Computed values

[r²SCAN] HfCoAs2 (hafnium cobalt arsenide) (P-3m1): cell volume per atom = 17 Å³ per atom
[r²SCAN] KSiSb (P63mc): density = 3.35 g cm⁻³, cohesive energy = 2.89 eV per atom